* La$_{5}$Ru$_{2}$ in C2/c, no. 15: r²SCAN partial DOS of La 5d states at E$_{F}$ per eV and La atom 0.91, partial DOS of La 4f states at E$_{F}$ per eV and La atom 0.080, partial DOS of Ru 4d states at E$_{F}$ per eV and Ru atom 0.36
* BaTm2NiO5 in Immm: r²SCAN mean Ni spin moment together with the spin it induces in its surroundings 1.9 Bohr magnetons
* Ca2RhN2 in I4/mmm: r²SCAN d$_{NN}$(Rh–N) 1.86 Å, d$_{NN}$(Ca–N) 2.45 Å
* La$_{2}$Rh$_{3}$Au$_{4}$ in Fmmm, no. 69: r²SCAN mean La Bader volume 19.5 Å3, mean Rh Bader volume 17.1 Å3, mean Au Bader volume 21.5 Å3
* NaYbIrH$_{6}$ in F-43m, no. 216: r²SCAN volume per atom 10.1 Å³/atom
* Ca$_{5}$Ga$_{2}$As$_{6}$ in Pbam, no. 55: r²SCAN average Ca Bader charge 1.43 e, average Ga Bader charge 0.53 e, average As Bader charge -1.37 e
* VMo5Rh6 in Immm: r²SCAN ε$_{1}$ at 633 nm -4.9, imaginary part of the relative permittivity at 633 nm 44
* Ti8Mo2Rh in C2/m: r²SCAN average Ti Bader charge 0.77 e, average Mo Bader charge -1.73 e, average Rh Bader charge -2.71 e